Calculated properties

crystal  symmetry  system  theory  remark  highest-frequency Γ mode without LO–TO splitting [cm^-1]
GaB2P3  P3m1  at 16 GPa  GGA-PBEsol  without LO-TO splitting  810
Ti3S3Se2Te  R3  at 1 GPa  r2SCAN+D3(BJ)  without LO-TO splitting  367
MgCd3SeTe2S  Pm  -  GGA-PBEsol  without LO-TO splitting  332
RbSrTlCl6  P312  -  MACE-MPA-0 (machine-learned potential)  without LO-TO splitting  232
SrSc2O4  Fd-3m  -  GGA-PBEsol  without LO-TO splitting  627
RbK3S2  P-4m2  -  r2SCAN meta-GGA  without LO-TO splitting  188
AgHg2GaTe4  I-42m  +1.2% biaxial strain in the (001) plane  r2SCAN meta-GGA  without LO-TO splitting  192
Sc2GeSb2Te7  P-3m1  -1% biaxial strain in the (0001) plane  r2SCAN+rVV10  without LO-TO splitting  248
Ti3Ge  Pm-3m  -  HISS  without LO-TO splitting  275
Na2NiZnO4  P2/m  -  HSE06 hybrid DFT  without LO-TO splitting  596
Zr2Ge  I4/mcm  -  BEEF-vdW  without LO-TO splitting  258
MoNbS2Se2  P-6m2  on the lattice of MoVS2Se2  r2SCAN+D3(BJ)  without LO-TO splitting  423